Computed values

Hf3ZrO8 (Amm2), +0.8% uniaxial strain along [100] by HSE06@PBE -> theoretical band gap E$_{g}$ 6.3 eV
Mg3ZnCd2S3Se3 (Cm), +3% uniaxial strain along [010] by HSE06@PBE -> theoretical band gap E$_{g}$ 2.5 eV
caesium hexafluorotitanate (P$\bar{3}$m1, trigonal) by DFT-PBEsol -> theoretical band gap E$_{g}$ 5.1 eV
Hf$_{2}$O$_{8}$TiV (Cm, monoclinic), -1% isotropic strain within the (100) plane by DFT-r2SCAN -> theoretical band gap E$_{g}$ 0.7 eV